DFT results

| crystal | symmetry | method | formation energy [eV per atom] |
|---|---|---|---|
| ZrBeCd | Cmcm | DFT (r2SCAN) | -0.2 |